With r2SCAN, we obtain for TiPdSn in #194 an Im ε_inter at ħω = 0.5 eV of 41, an Im ε_inter at ħω = 0.75 eV of 35, an Im ε_inter at ħω = 1 eV of 27, an Im ε_inter at ħω = 1.25 eV of 24, an Im ε_inter at ħω = 1.5 eV of 22 and an Im ε_inter at ħω = 2 eV of 17.
Calculations on EuIn in #123 with r2SCAN yield an Im ε_inter at ħω = 0.5 eV of 28, an Im ε_inter at ħω = 0.75 eV of 37, an Im ε_inter at ħω = 1 eV of 23, an Im ε_inter at ħω = 1.25 eV of 16, an Im ε_inter at ħω = 1.5 eV of 16 and an Im ε_inter at ħω = 2 eV of 23.
Calculations on Sn6PSe3S2 in C2/m with r2SCAN+rVV10 yield an Im ε_inter at ħω = 0.5 eV of 12, an Im ε_inter at ħω = 0.75 eV of 4.5, an Im ε_inter at ħω = 1 eV of 7.4, an Im ε_inter at ħω = 1.25 eV of 14, an Im ε_inter at ħω = 1.5 eV of 22 and an Im ε_inter at ħω = 2 eV of 34.
Calculations on SrCo2P2N in I4/mmm with r2SCAN yield an Im ε_inter at ħω = 3 eV of 8.2 and an Im ε_inter at ħω = 5 eV of 5.2.